Computed values

Crystal & System & Method & Tantalum 5d content of the orbital containing the added electron in the relaxed negative ion [%] & Chlorine 3p content of the orbital containing the added electron in the relaxed negative ion [%] & Excess-electron MO fraction outside the free atoms' occupied AO shells (optimized anion) [%] & rms radius of the added electron's orbital at the anion equilibrium geometry [Å] \\
\hline
gaseous TaCl4(NiPr2) & name: tetrachloro(diisopropylamido)tantalum & ωB97M-V//ωB97X-D3(BJ) & 71 & 22 & 7 & 1.7 \\